DFT results

Silicon at the hafnium position (SiHf) in ordered Hf0.5Zr0.5O2 (Pc) (polar orthorhombic phase, Hf and Zr in alternate (001) planes, charge 0, C1 symmetry, local vibrational mode: the 2nd highest of 3) was studied in r2SCAN (remark: its lab check passed, but had no case like this; the structure may be metastable in r2SCAN), where its harmonic vibrational frequency shift on substituting ³⁰Si for the defect's ²⁸Si equals -11.5 cm⁻¹ and its change in harmonic vibrational frequency on ¹⁸O labelling of one ¹⁶O lying 1.63 Å from the Si of the defect equals -21.3 cm⁻¹.